Relaxed structures from a DFT study of interstitial H near the interface of GeO2 on Ge(111)

They can include metastable forms and reference structures, such as a clean host or a free molecule. Learned potentials proposed many of the starting structures, and made any amorphous part.

A periodic cell (Ge119H5O64, net moment 1 μB), relaxed in HSE06:
188
Lattice="12.0419 0 0 -2.007 10.4286 0 0.332 0.7601 27.855" pbc="T T T"
Ge 4.216 0.223 0.753
Ge 6.194 3.683 0.806
Ge 4.113 7.22 0.848
Ge 2.103 3.625 0.942
Ge 11.929 0.302 0.96
Ge -0.002 7.161 0.966
Ge 8.146 0.224 1.131
Ge 10.111 3.75 1.12
Ge 8.187 7.273 1.206
Ge 0.049 9.573 1.436
Ge 4.164 2.527 1.632
Ge 2.1 6.024 1.589
Ge 6.104 6.031 1.602
Ge 0.078 2.574 1.824
Ge 8.106 2.555 1.815
Ge 4.083 9.476 1.754
Ge 10.121 6.031 1.969
Ge 8.092 9.537 2.029
Ge 0.11 9.555 3.99
Ge 4.138 2.542 4.121
Ge 2.092 6.029 4.082
Ge 6.11 6.018 4.097
Ge 8.104 2.553 4.241
Ge 4.084 9.519 4.187
Ge 0.104 2.561 4.259
Ge 10.134 6.023 4.374
Ge 8.125 9.519 4.417
Ge 4.093 4.871 4.929
Ge 2.061 8.345 4.945
Ge 2.123 1.389 4.984
Ge 6.1 1.394 5.039
Ge 8.071 4.863 5.028
Ge 6.055 8.324 4.989
Ge 10.205 8.39 5.017
Ge 10.119 1.437 5.088
Ge 0.134 4.875 5.054
Ge 4.09 4.865 7.399
Ge 2.091 8.341 7.444
Ge 6.048 8.347 7.418
Ge 2.117 1.389 7.468
Ge 6.121 1.411 7.497
Ge 10.121 1.443 7.522
Ge 8.08 4.846 7.455
Ge 0.135 4.867 7.496
Ge 10.214 8.396 7.452
Ge 8.128 7.223 7.924
Ge 4.118 0.232 8.28
Ge 12.117 0.265 8.312
Ge 2.13 3.705 8.325
Ge 6.055 3.737 8.321
Ge 10.12 3.775 8.296
Ge 4.082 7.147 8.295
Ge 0.105 7.168 8.324
Ge 6.12 10.65 8.285
H 8.038 7.22 9.627
Ge 10.096 3.775 10.74
Ge 6.124 10.636 10.74
Ge 2.132 10.661 10.731
Ge 2.137 3.716 10.804
Ge 6.045 3.72 10.792
Ge 4.079 7.135 10.777
Ge 0.08 7.159 10.778
Ge 10.108 10.689 10.772
Ge 8.047 7.192 11.309
Ge 8.08 2.56 11.445
Ge 0.1 9.507 11.442
Ge 0.067 2.617 11.522
Ge 4.12 9.455 11.528
Ge 4.089 2.496 11.712
Ge 2.071 6.024 11.701
Ge 10.138 6.034 11.731
Ge 5.979 5.966 11.819
Ge 8.109 9.591 11.76
Ge 8.084 2.598 13.849
Ge 0.099 9.473 13.836
Ge 0.075 2.646 13.959
Ge 4.174 9.431 13.963
Ge 4.076 2.425 14.234
Ge 10.092 6.025 14.177
Ge 2.033 6.06 14.209
Ge 8.125 9.583 14.227
Ge 5.996 5.918 14.299
Ge 1.923 1.283 14.738
Ge 6.231 1.288 14.749
Ge 10.076 1.56 14.728
Ge 8.084 4.806 14.847
Ge 10.194 8.399 14.811
Ge 2.098 8.476 14.793
Ge 6.146 8.294 14.929
Ge 0.02 4.882 14.997
Ge 3.926 4.723 15.071
O 6.872 0.793 16.346
H 8.233 4.596 16.349
O 1.306 1.071 16.409
O 9.951 2.216 16.386
O 10.631 8.609 16.541
O 2.093 9.035 16.508
O 6.398 8.29 16.709
O 3.654 4.278 16.771
O 3.965 7.156 17.326
Ge 0.215 5.262 17.429
O 1.265 6.653 17.44
Ge -1.288 10.143 17.351
O 6.245 5.601 17.712
Ge 5.615 7.225 17.845
Ge 2.429 7.867 17.767
O 9.124 10.496 17.883
Ge 6.984 1.272 17.999
Ge 10.172 1.522 17.954
O 6.292 2.868 18.067
Ge 2.896 3.863 18.26
O 1.172 4.049 18.274
O 10.857 5.827 18.308
O 8.601 1.205 18.632
O 3.205 2.183 18.578
O -0.145 10.012 18.659
Ge 6.796 4.354 18.799
O 11.035 2.721 18.87
O 8.525 4.401 18.898
O 4.071 10.527 18.878
O 8.563 7.205 19.296
Ge 9.525 5.745 19.398
O 2.444 8.385 19.419
O 3.56 4.876 19.527
O 5.807 7.761 19.485
Ge 2.457 0.957 19.569
Ge 3.096 9.847 20.123
Ge 7.347 7.94 20.309
Ge 11.768 2.54 20.445
O 6.176 4.384 20.429
O 7.645 9.643 20.37
O 1.115 1.506 20.512
O 1.754 10.85 20.587
Ge 4.521 4.606 20.944
O 0.268 4.038 21.115
O 9.953 5.566 21.062
O 10.447 1.878 21.37
O 4.05 9.558 21.534
O 0.428 6.747 21.699
Ge 7.882 10.703 21.723
O 3.931 3.251 21.865
Ge -0.598 5.323 21.932
O 7.233 7.135 21.858
O 4.548 6.013 21.954
O 0.232 9.534 22.588
O 9.208 9.943 22.569
O 6.398 10.811 22.614
Ge 5.896 6.647 22.865
Ge 0.812 7.918 22.913
Ge 3.899 9.021 23.183
O 2.502 7.982 23.276
O 2.058 1.831 23.402
H 11.14 5.001 23.371
H 8.575 0.665 23.522
Ge 3.361 2.982 23.481
O 5.252 8.043 23.676
O 6.392 5.425 24.042
Ge 0.037 10.609 23.951
O 2.75 4.455 24.189
O -0.103 7.47 24.334
Ge 9.163 9.78 24.281
O 3.963 10.332 24.336
O 4.632 2.398 24.536
O 8.735 8.13 24.548
O -1.35 10.261 24.916
O 7.991 10.9 24.921
O 1.292 10.345 25.133
Ge 4.793 0.8 25.25
O 9.957 3.113 25.741
Ge 2.917 5.071 25.806
Ge 6.171 5.474 25.783
Ge 0.42 6.776 25.823
O -0.147 5.129 25.895
O 9.213 5.775 25.89
O 2.145 6.626 25.934
Ge 8.482 7.334 26.054
Ge 10.124 1.483 26.333
O 4.516 5.523 26.265
O 6.787 7.02 26.319
Ge 10.346 4.613 26.559
O 5.178 0.968 26.923
O 6.822 4.265 26.877
O 2.357 3.982 27.041
O -0.143 7.788 27.1
O 8.72 0.976 27.223
O 11.66 1.342 27.151
H 4.424 8.126 27.185
O 8.937 8.385 27.346

A periodic cell (Ge119H5O64, charge -1), relaxed in HSE06:
188
Lattice="12.0419 0 0 -2.007 10.4286 0 0.332 0.7601 27.855" pbc="T T T"
Ge 4.209 0.211 0.788
Ge 6.189 3.69 0.815
Ge 4.108 7.218 0.88
Ge 11.925 0.291 0.989
Ge 2.096 3.622 0.955
Ge -0.016 7.159 0.986
Ge 8.149 0.228 1.188
Ge 10.101 3.76 1.15
Ge 8.184 7.276 1.226
Ge 0.04 9.567 1.477
Ge 4.162 2.526 1.638
Ge 2.088 6.021 1.611
Ge 6.102 6.033 1.634
Ge 0.069 2.568 1.836
Ge 4.089 9.471 1.798
Ge 8.094 2.571 1.856
Ge 10.111 6.04 2.016
Ge 8.096 9.528 2.082
Ge 0.019 9.504 4.039
Ge 4.13 2.539 4.125
Ge 2.077 6.022 4.106
Ge 6.11 6.019 4.132
Ge 4.102 9.499 4.237
Ge 0.093 2.557 4.272
Ge 8.101 2.585 4.29
Ge 10.125 6.109 4.425
Ge 8.197 9.472 4.473
Ge 4.085 4.866 4.939
Ge 2.038 8.356 4.934
Ge 2.118 1.368 4.965
Ge 6.094 1.392 5.042
Ge 0.098 4.874 5.049
Ge 6.096 8.32 5.044
Ge 10.106 1.411 5.08
Ge 8.083 4.902 5.081
Ge 10.232 8.399 5.364
Ge 2.116 1.393 7.443
Ge 4.078 4.86 7.409
Ge 2.058 8.322 7.42
Ge 6.088 1.379 7.492
Ge 10.091 1.452 7.51
Ge 0.119 4.833 7.488
Ge 8.037 4.862 7.526
Ge 6.039 8.315 7.491
Ge 10.102 8.346 8.164
Ge 12.108 0.349 8.315
Ge 2.119 3.693 8.322
Ge 6.025 3.693 8.318
Ge 10.09 3.766 8.298
Ge 0.144 7.109 8.336
Ge 4.038 7.15 8.291
Ge 2.084 10.634 8.277
Ge 6.096 10.643 8.283
Ge 7.976 7.143 8.38
H 10.076 8.354 9.812
Ge 10.094 3.767 10.738
Ge 2.118 10.646 10.731
Ge 6.11 10.645 10.731
Ge 12.112 0.312 10.764
Ge 2.133 3.716 10.805
Ge 6.016 3.711 10.78
Ge 0.112 7.127 10.78
Ge 4.069 7.126 10.764
Ge 8.036 7.178 10.851
Ge 8.062 2.565 11.431
Ge 0.078 9.495 11.408
Ge 0.064 2.64 11.545
Ge 4.112 9.444 11.513
Ge 10.088 6.061 11.613
Ge 8.113 9.532 11.615
Ge 4.075 2.481 11.705
Ge 2.089 6.016 11.716
Ge 6.028 5.989 11.718
Ge 8.071 2.593 13.836
Ge 0.096 9.475 13.804
Ge 0.065 2.667 13.97
Ge 4.164 9.419 13.951
Ge 10.051 6.044 14.076
Ge 8.123 9.543 14.098
Ge 4.066 2.413 14.23
Ge 6 5.922 14.217
Ge 2.045 6.046 14.211
Ge 1.906 1.278 14.729
Ge 6.22 1.275 14.738
Ge 10.068 1.52 14.655
Ge 8.076 4.812 14.814
Ge 10.186 8.396 14.758
Ge 2.081 8.464 14.784
Ge 6.158 8.288 14.877
Ge -0.016 4.926 14.952
Ge 3.94 4.716 15.059
O 6.808 0.737 16.345
O 9.91 2.104 16.34
H 8.243 4.636 16.319
O 1.287 1.037 16.397
O 10.612 8.572 16.504
O 1.987 8.976 16.514
O 6.47 8.302 16.653
O 3.746 4.33 16.793
O 4.016 7.261 17.279
Ge -1.291 10.098 17.327
Ge 0.211 5.261 17.396
O 1.407 6.513 17.603
O 6.27 5.647 17.703
Ge 5.663 7.28 17.808
Ge 2.449 7.857 17.773
Ge 10.162 1.455 17.918
O 9.132 10.444 17.9
Ge 6.981 1.283 17.971
O 6.363 2.909 17.963
O 1.144 3.928 18.101
Ge 2.877 3.856 18.208
O 10.892 5.829 18.341
O 3.221 2.176 18.541
O 8.592 1.155 18.608
O -0.141 9.987 18.634
O 10.989 2.691 18.822
Ge 6.804 4.377 18.764
O 8.528 4.436 18.929
O 4.034 10.626 18.917
O 8.597 7.246 19.302
Ge 9.541 5.774 19.411
O 5.841 7.825 19.448
O 2.484 8.402 19.418
Ge 2.449 0.954 19.521
O 3.458 4.849 19.538
Ge 3.083 9.877 20.133
Ge 7.364 7.967 20.307
Ge 11.755 2.544 20.381
O 6.124 4.351 20.369
O 7.667 9.666 20.405
O 1.101 1.511 20.451
O 1.711 10.846 20.581
Ge 4.482 4.593 20.913
O 0.263 4.066 20.993
O 9.963 5.607 21.08
O 10.463 1.907 21.365
O 4.029 9.603 21.553
O 0.457 6.741 21.704
Ge 7.896 10.739 21.749
O 7.225 7.115 21.83
O 3.945 3.243 21.875
Ge -0.568 5.313 21.902
O 4.542 6.011 21.911
O 0.223 9.519 22.604
O 9.217 9.989 22.609
O 6.411 10.862 22.634
Ge 5.884 6.634 22.839
Ge 0.814 7.908 22.931
Ge 3.897 9.028 23.19
H 11.214 4.928 23.336
O 2.507 7.98 23.283
O 2.069 1.821 23.397
Ge 3.374 2.971 23.49
H 8.59 0.676 23.554
O 5.26 8.044 23.64
O 6.369 5.418 24.027
Ge 0.039 10.604 23.961
O 2.755 4.442 24.194
O -0.108 7.448 24.341
Ge 9.165 9.795 24.319
O 3.972 10.318 24.365
O 4.638 2.381 24.548
O 8.76 8.136 24.559
O -1.343 10.279 24.94
O 7.974 10.887 24.968
O 1.3 10.332 25.133
Ge 4.798 0.788 25.277
O 9.947 3.107 25.764
Ge 2.913 5.066 25.812
Ge 6.167 5.48 25.775
Ge 0.405 6.76 25.839
O -0.162 5.114 25.906
O 9.208 5.772 25.893
O 2.133 6.617 25.925
Ge 8.483 7.334 26.062
O 4.511 5.537 26.25
O 6.78 7.033 26.285
Ge 10.108 1.482 26.378
Ge 10.331 4.608 26.587
O 5.175 0.951 26.949
O 6.816 4.279 26.878
O 2.359 3.979 27.047
O -0.154 7.774 27.113
O 11.649 1.325 27.175
H 4.424 8.128 27.216
O 8.702 0.997 27.272
O 8.924 8.384 27.357

A periodic cell (Ge119H5O64, charge -1), relaxed in HSE06:
188
Lattice="12.0419 0 0 -2.007 10.4286 0 0.332 0.7601 27.855" pbc="T T T"
Ge 4.208 0.213 0.795
Ge 6.185 3.684 0.815
Ge 4.107 7.218 0.873
Ge 11.921 0.298 0.986
Ge 2.095 3.622 0.959
Ge -0.011 7.156 0.984
Ge 10.098 3.748 1.139
Ge 8.139 0.234 1.171
Ge 8.176 7.27 1.217
Ge 0.035 9.565 1.479
Ge 4.158 2.526 1.649
Ge 2.091 6.021 1.613
Ge 6.097 6.028 1.629
Ge 0.068 2.572 1.843
Ge 4.086 9.469 1.796
Ge 8.091 2.57 1.859
Ge 10.109 6.029 1.99
Ge 8.083 9.53 2.052
Ge 0.093 9.544 4.037
Ge 4.133 2.542 4.138
Ge 2.086 6.026 4.106
Ge 6.106 6.017 4.126
Ge 4.099 9.509 4.236
Ge 0.096 2.561 4.277
Ge 8.099 2.581 4.293
Ge 10.127 6.029 4.396
Ge 8.124 9.514 4.439
Ge 2.117 1.39 5.003
Ge 4.088 4.869 4.955
Ge 2.058 8.345 4.972
Ge 6.095 1.395 5.063
Ge 10.111 1.435 5.11
Ge 0.126 4.874 5.079
Ge 8.063 4.891 5.098
Ge 6.072 8.31 5.056
Ge 10.192 8.385 5.08
Ge 4.095 4.868 7.423
Ge 2.109 1.391 7.485
Ge 6.102 1.398 7.513
Ge 10.117 1.438 7.541
Ge 0.129 4.865 7.521
Ge 8.052 4.865 7.543
Ge 2.071 8.327 7.464
Ge 6.052 8.319 7.5
Ge 10.145 8.36 7.53
Ge 12.116 0.261 8.323
Ge 2.132 3.708 8.34
Ge 10.109 3.767 8.31
Ge 0.088 7.166 8.343
Ge 4.058 7.151 8.328
Ge 8.077 7.199 8.259
Ge 2.096 10.648 8.297
Ge 6.105 10.649 8.297
Ge 6.037 3.707 8.357
H 9.953 8.296 10.049
Ge 8.617 7.521 10.621
Ge 2.117 10.648 10.749
Ge 6.082 10.666 10.748
Ge 12.124 0.318 10.779
Ge 2.17 3.748 10.82
Ge 10.094 3.739 10.75
Ge 6.015 3.793 10.821
Ge 0.136 7.126 10.793
Ge 4.193 7.103 10.795
Ge 8.035 2.581 11.43
Ge 0.08 9.49 11.417
Ge 0.103 2.658 11.515
Ge 4.106 9.426 11.506
Ge 6.302 6.11 11.632
Ge 4.105 2.49 11.708
Ge 10.173 5.999 11.673
Ge 2.16 6.064 11.68
Ge 8.096 9.648 11.684
Ge 8.077 2.605 13.837
Ge 0.109 9.477 13.813
Ge 0.077 2.655 13.946
Ge 4.18 9.425 13.944
Ge 6.003 5.92 14.131
Ge 10.049 6.03 14.121
Ge 4.077 2.427 14.23
Ge 2.062 6.055 14.182
Ge 8.114 9.547 14.155
Ge 1.922 1.283 14.727
Ge 6.228 1.281 14.732
Ge 10.072 1.533 14.662
Ge 8.052 4.819 14.83
Ge 10.195 8.398 14.761
Ge 2.103 8.47 14.782
Ge 0.01 4.918 14.931
Ge 6.146 8.257 14.884
Ge 3.963 4.735 15.042
O 6.834 0.76 16.341
O 9.947 2.145 16.342
H 8.213 4.626 16.334
O 1.289 1.05 16.395
O 10.611 8.585 16.508
O 2.048 9.003 16.51
O 6.407 8.275 16.671
O 3.707 4.32 16.769
O 3.963 7.172 17.325
Ge -1.289 10.112 17.324
Ge 0.202 5.267 17.371
O 1.262 6.625 17.609
O 6.249 5.61 17.728
Ge 5.619 7.235 17.82
Ge 2.424 7.864 17.779
Ge 10.173 1.48 17.916
O 9.136 10.462 17.902
Ge 6.986 1.27 17.978
O 6.31 2.872 18.029
O 1.148 3.985 18.142
Ge 2.878 3.861 18.206
O 10.808 5.768 18.241
O 3.206 2.18 18.535
O 8.604 1.179 18.606
O -0.138 9.994 18.632
O 11.008 2.7 18.835
Ge 6.779 4.348 18.797
O 4.081 10.561 18.91
O 8.501 4.391 18.963
O 8.565 7.212 19.283
Ge 9.52 5.745 19.38
O 2.466 8.402 19.428
Ge 2.453 0.955 19.522
O 3.474 4.85 19.534
O 5.81 7.788 19.459
Ge 3.09 9.87 20.13
Ge 7.343 7.938 20.294
Ge 11.762 2.533 20.395
O 6.117 4.35 20.412
O 7.652 9.639 20.389
O 1.111 1.505 20.468
O 1.734 10.865 20.57
Ge 4.468 4.592 20.928
O 0.268 4.044 21.039
O 9.981 5.617 21.042
O 10.461 1.883 21.361
O 4.022 9.597 21.561
O 0.469 6.733 21.706
Ge 7.889 10.713 21.727
O 7.215 7.104 21.831
O 3.913 3.242 21.881
Ge -0.574 5.316 21.898
O 4.521 6.004 21.937
O 0.233 9.518 22.598
O 9.209 9.963 22.594
O 6.41 10.837 22.625
Ge 5.876 6.63 22.843
Ge 0.82 7.905 22.927
Ge 3.897 9.026 23.197
H 11.173 4.96 23.332
O 2.507 7.979 23.304
O 2.047 1.816 23.416
H 8.593 0.676 23.536
Ge 3.351 2.967 23.496
O 5.258 8.041 23.652
O 6.366 5.415 24.034
Ge 0.031 10.593 23.961
O 2.735 4.438 24.204
O -0.106 7.454 24.34
Ge 9.155 9.78 24.303
O 3.965 10.316 24.376
O 4.62 2.378 24.552
O 8.735 8.126 24.553
O -1.353 10.252 24.933
O 7.977 10.884 24.959
O 1.287 10.325 25.14
Ge 4.784 0.784 25.278
O 9.96 3.107 25.75
Ge 2.904 5.062 25.819
Ge 6.158 5.47 25.779
Ge 0.409 6.772 25.838
O -0.16 5.126 25.914
O 9.203 5.768 25.892
O 2.134 6.618 25.941
Ge 8.471 7.327 26.058
O 4.505 5.52 26.263
O 6.773 7.02 26.302
Ge 10.114 1.482 26.363
Ge 10.333 4.608 26.577
O 6.813 4.269 26.881
O 5.153 0.949 26.954
O 2.348 3.976 27.055
O -0.146 7.792 27.111
O 11.653 1.328 27.171
H 4.42 8.129 27.21
O 8.703 1.007 27.258
O 8.922 8.377 27.351

A periodic cell (Ge119H5O64, net moment 1 μB), relaxed in HSE06:
188
Lattice="12.0419 0 0 -2.007 10.4286 0 0.332 0.7601 27.855" pbc="T T T"
Ge 4.219 0.21 0.795
Ge 6.193 3.687 0.807
Ge 2.103 3.622 0.946
Ge 4.115 7.22 0.869
Ge 11.927 0.296 1
Ge -0.005 7.156 0.993
Ge 8.155 0.233 1.202
Ge 10.106 3.767 1.16
Ge 8.181 7.273 1.237
Ge 0.04 9.562 1.49
Ge 4.166 2.527 1.632
Ge 2.099 6.019 1.603
Ge 6.102 6.028 1.625
Ge 0.075 2.576 1.833
Ge 4.097 9.467 1.799
Ge 8.098 2.579 1.856
Ge 10.116 6.049 2.026
Ge 8.105 9.525 2.095
Ge 4.138 2.538 4.119
Ge 2.089 6.016 4.095
Ge 6.104 6.013 4.122
Ge 0.084 9.533 4.059
Ge 4.102 9.503 4.235
Ge 0.098 2.551 4.263
Ge 8.091 2.583 4.286
Ge 10.128 6.028 4.441
Ge 8.123 9.508 4.49
Ge 4.087 4.86 4.946
Ge 2.124 1.39 4.985
Ge 2.062 8.336 4.954
Ge 6.092 1.39 5.052
Ge 10.104 1.444 5.097
Ge 0.133 4.858 5.066
Ge 8.055 4.889 5.101
Ge 6.066 8.297 5.066
Ge 10.189 8.381 5.173
Ge 4.082 4.856 7.415
Ge 2.077 8.325 7.434
Ge 2.127 1.395 7.457
Ge 6.091 1.383 7.498
Ge 10.081 1.457 7.519
Ge 0.13 4.817 7.5
Ge 8.036 4.858 7.542
Ge 6.036 8.315 7.508
Ge 10.101 8.337 7.914
Ge 12.106 0.352 8.299
Ge 2.13 3.691 8.343
Ge 6.023 3.693 8.334
Ge 10.093 3.769 8.309
Ge 0.154 7.102 8.319
Ge 4.043 7.137 8.312
Ge 2.092 10.636 8.288
Ge 6.091 10.644 8.291
Ge 7.98 7.145 8.383
H 10.13 8.38 9.559
Ge 12.11 0.303 10.749
Ge 10.093 3.765 10.745
Ge 2.12 10.647 10.738
Ge 6.11 10.646 10.736
Ge 2.134 3.712 10.821
Ge 6.017 3.706 10.793
Ge 0.11 7.127 10.765
Ge 4.067 7.124 10.78
Ge 8.033 7.175 10.852
Ge 8.063 2.563 11.441
Ge 0.077 9.492 11.401
Ge 0.063 2.631 11.546
Ge 4.113 9.445 11.52
Ge 10.089 6.063 11.609
Ge 8.11 9.527 11.615
Ge 4.075 2.478 11.722
Ge 2.083 6.014 11.725
Ge 6.027 5.986 11.727
Ge 8.07 2.592 13.844
Ge 0.091 9.471 13.799
Ge 0.061 2.658 13.971
Ge 4.165 9.422 13.956
Ge 10.054 6.044 14.074
Ge 8.124 9.539 14.101
Ge 4.066 2.411 14.245
Ge 6.003 5.921 14.227
Ge 2.032 6.049 14.222
Ge 1.905 1.274 14.729
Ge 6.22 1.276 14.749
Ge 10.065 1.517 14.659
Ge 8.08 4.813 14.812
Ge 10.186 8.393 14.76
Ge 2.082 8.47 14.781
Ge 6.155 8.287 14.882
Ge -0.023 4.915 14.958
Ge 3.935 4.718 15.061
O 6.821 0.747 16.349
O 9.909 2.103 16.339
H 8.257 4.643 16.317
O 1.275 1.03 16.388
O 10.612 8.57 16.499
O 2.016 9.004 16.502
O 6.463 8.297 16.654
O 3.74 4.325 16.788
O 4.011 7.247 17.276
Ge -1.299 10.095 17.328
Ge 0.207 5.266 17.402
O 1.378 6.553 17.5
O 6.268 5.638 17.692
Ge 5.657 7.27 17.809
Ge 2.447 7.865 17.758
Ge 10.16 1.457 17.921
O 9.119 10.437 17.887
Ge 6.978 1.279 17.984
O 6.345 2.9 17.987
O 1.156 3.961 18.125
Ge 2.888 3.854 18.214
O 10.903 5.843 18.354
O 3.212 2.169 18.53
O 8.592 1.169 18.616
O -0.148 9.987 18.632
O 11.007 2.686 18.814
Ge 6.808 4.376 18.763
O 8.535 4.435 18.901
O 4.042 10.595 18.909
O 8.591 7.241 19.303
Ge 9.538 5.771 19.41
O 5.836 7.81 19.449
O 2.466 8.392 19.407
Ge 2.445 0.95 19.521
O 3.483 4.844 19.537
Ge 3.078 9.862 20.128
Ge 7.36 7.965 20.306
Ge 11.757 2.543 20.383
O 6.146 4.373 20.377
O 7.657 9.666 20.392
O 1.104 1.512 20.458
O 1.714 10.842 20.574
Ge 4.501 4.595 20.919
O 0.259 4.064 21.002
O 9.95 5.592 21.08
O 10.457 1.906 21.356
O 4.019 9.58 21.55
O 0.438 6.742 21.712
Ge 7.883 10.739 21.735
O 7.224 7.133 21.84
O 3.969 3.244 21.883
Ge -0.581 5.309 21.906
O 4.545 6.012 21.92
O 0.216 9.522 22.608
O 9.199 9.984 22.601
O 6.396 10.861 22.62
Ge 5.884 6.645 22.844
Ge 0.802 7.909 22.935
Ge 3.885 9.023 23.192
H 11.2 4.928 23.34
O 2.493 7.978 23.299
O 2.076 1.829 23.397
H 8.568 0.703 23.532
Ge 3.383 2.976 23.492
O 5.248 8.044 23.656
O 6.376 5.432 24.037
Ge 0.033 10.613 23.96
O 2.764 4.451 24.195
Ge 9.155 9.805 24.31
O -0.113 7.453 24.355
O 3.957 10.32 24.363
O 4.633 2.388 24.572
O 8.748 8.149 24.573
O -1.356 10.294 24.933
O 7.972 10.903 24.969
O 1.283 10.338 25.145
Ge 4.786 0.785 25.279
O 9.945 3.111 25.8
Ge 2.92 5.07 25.812
Ge 6.168 5.488 25.78
Ge 0.412 6.767 25.846
O -0.154 5.119 25.929
O 9.213 5.785 25.909
O 2.138 6.619 25.947
Ge 8.483 7.345 26.073
O 4.516 5.534 26.273
O 6.785 7.032 26.318
Ge 10.117 1.479 26.385
Ge 10.335 4.622 26.597
O 6.823 4.279 26.878
O 5.163 0.928 26.958
O 2.363 3.978 27.046
O -0.15 7.776 27.129
O 11.657 1.312 27.189
H 4.428 8.136 27.208
O 8.725 0.973 27.295
O 8.933 8.384 27.378

A periodic cell (Ge119H4O64), relaxed in r2SCAN:
187
Lattice="12.0419 0 0 -2.007 10.4286 0 0.332 0.7601 27.855" pbc="T T T"
Ge 4.213 0.213 0.785
Ge 6.193 3.691 0.811
Ge 2.099 3.627 0.938
Ge 4.111 7.229 0.86
Ge 11.921 0.306 0.984
Ge -0.013 7.159 0.972
Ge 10.103 3.759 1.135
Ge 8.142 0.241 1.175
Ge 8.179 7.284 1.206
Ge 0.03 9.564 1.473
Ge 4.16 2.53 1.627
Ge 2.094 6.027 1.587
Ge 6.1 6.038 1.611
Ge 0.073 2.582 1.831
Ge 4.09 9.474 1.796
Ge 8.098 2.58 1.855
Ge 10.107 6.04 1.981
Ge 8.087 9.537 2.052
Ge 4.132 2.539 4.12
Ge 2.087 6.026 4.087
Ge 6.106 6.02 4.114
Ge 0.079 9.537 4.05
Ge 4.101 9.505 4.239
Ge 0.097 2.567 4.267
Ge 8.099 2.587 4.292
Ge 10.123 6.027 4.388
Ge 8.115 9.519 4.439
Ge 4.087 4.867 4.939
Ge 2.115 1.392 4.993
Ge 6.095 1.396 5.049
Ge 2.055 8.343 4.962
Ge 10.113 1.441 5.105
Ge 0.127 4.879 5.068
Ge 8.06 4.9 5.099
Ge 6.074 8.303 5.066
Ge 10.163 8.373 5.1
Ge 4.085 4.865 7.411
Ge 2.11 1.393 7.475
Ge 6.106 1.407 7.498
Ge 10.114 1.434 7.535
Ge 0.122 4.868 7.511
Ge 8.07 4.896 7.547
Ge 2.074 8.34 7.452
Ge 6.081 8.317 7.517
Ge 10.141 8.359 7.559
Ge 4.107 0.232 8.288
Ge 12.118 0.265 8.318
Ge 2.12 3.707 8.331
Ge 6.046 3.724 8.325
Ge 10.109 3.763 8.303
Ge 0.096 7.171 8.338
Ge 4.061 7.152 8.302
Ge 6.1 10.651 8.292
Ge 8.091 7.207 8.377
Ge 10.103 3.771 10.739
Ge 2.129 10.662 10.739
Ge 6.115 10.652 10.739
Ge 2.135 3.719 10.81
Ge 6.033 3.72 10.785
Ge 4.074 7.137 10.773
Ge 0.095 7.157 10.783
Ge 10.11 10.704 10.766
Ge 8.073 7.2 10.857
Ge 8.074 2.571 11.444
Ge 0.094 9.509 11.441
Ge 0.068 2.621 11.532
Ge 4.117 9.456 11.534
Ge 10.1 6.064 11.641
Ge 8.11 9.537 11.65
Ge 4.085 2.496 11.719
Ge 2.08 6.024 11.712
Ge 6.045 6.005 11.708
Ge 8.079 2.598 13.844
Ge 0.096 9.485 13.834
Ge 0.064 2.645 13.964
Ge 4.166 9.427 13.973
Ge 10.063 6.046 14.106
Ge 8.127 9.546 14.137
Ge 4.075 2.424 14.248
Ge 6.019 5.938 14.219
Ge 2.027 6.058 14.221
Ge 1.914 1.289 14.748
Ge 10.065 1.523 14.679
Ge 6.232 1.285 14.754
Ge 8.082 4.814 14.82
Ge 10.192 8.4 14.788
Ge 2.082 8.475 14.798
Ge 6.158 8.295 14.905
Ge 3.942 4.733 15.045
Ge -0.016 4.898 14.963
O 6.893 0.763 16.341
H 8.24 4.631 16.324
O 1.274 1.074 16.417
O 9.908 2.132 16.357
O 10.63 8.581 16.531
O 2.006 9.014 16.525
O 6.48 8.293 16.682
O 3.754 4.324 16.774
O 4.011 7.243 17.257
Ge 0.213 5.231 17.415
Ge -1.283 10.118 17.35
O 1.394 6.523 17.462
O 6.258 5.612 17.679
Ge 5.654 7.251 17.82
Ge 2.444 7.849 17.764
Ge 10.166 1.479 17.941
O 9.132 10.455 17.922
Ge 6.989 1.264 17.996
O 6.301 2.87 18.037
O 1.177 3.942 18.165
Ge 2.916 3.861 18.216
O 10.931 5.847 18.389
O 3.269 2.178 18.544
O -0.108 9.988 18.639
O 8.601 1.18 18.655
O 11.018 2.729 18.813
Ge 6.805 4.362 18.771
O 4.054 10.508 18.849
O 8.543 4.389 18.869
O 8.569 7.191 19.293
Ge 9.537 5.729 19.411
O 2.454 8.349 19.428
Ge 2.484 0.959 19.53
O 3.52 4.884 19.517
O 5.814 7.777 19.473
Ge 3.098 9.829 20.117
Ge 7.355 7.936 20.311
Ge 11.781 2.55 20.381
O 6.175 4.409 20.404
O 7.681 9.64 20.361
O 1.13 1.513 20.465
O 1.757 10.842 20.584
Ge 4.512 4.619 20.922
O 0.289 4.066 21.021
O 9.931 5.538 21.089
O 10.464 1.895 21.332
O 4.067 9.549 21.527
O 0.418 6.755 21.685
Ge 7.909 10.715 21.709
O 3.955 3.252 21.864
Ge -0.582 5.306 21.912
O 4.529 6.037 21.929
O 7.234 7.14 21.87
O 0.217 9.541 22.583
O 9.241 9.981 22.579
O 6.412 10.807 22.591
Ge 5.877 6.653 22.862
Ge 0.796 7.92 22.914
Ge 3.888 9.027 23.184
O 2.492 7.977 23.283
O 2.064 1.842 23.394
H 11.208 4.941 23.351
H 8.573 0.682 23.498
Ge 3.375 2.993 23.485
O 5.24 8.046 23.695
O 6.364 5.415 24.037
Ge 0.033 10.617 23.954
O 2.761 4.482 24.175
O -0.127 7.467 24.337
Ge 9.161 9.8 24.293
O 3.962 10.354 24.329
O 8.731 8.14 24.534
O 4.624 2.416 24.583
O -1.351 10.281 24.94
O 7.969 10.901 24.944
O 1.285 10.334 25.145
Ge 4.785 0.798 25.27
O 9.94 3.118 25.749
Ge 2.917 5.079 25.808
Ge 6.166 5.481 25.785
Ge 0.409 6.774 25.828
O -0.143 5.116 25.906
O 9.221 5.789 25.874
O 2.142 6.64 25.942
Ge 8.483 7.349 26.05
O 4.514 5.53 26.3
O 6.782 7.036 26.314
Ge 10.109 1.488 26.36
Ge 10.337 4.618 26.574
O 5.188 0.925 26.95
O 6.841 4.271 26.878
O 2.347 3.972 27.033
O -0.169 7.793 27.102
O 11.656 1.349 27.167
H 4.425 8.15 27.2
O 8.698 0.992 27.258
O 8.93 8.417 27.342
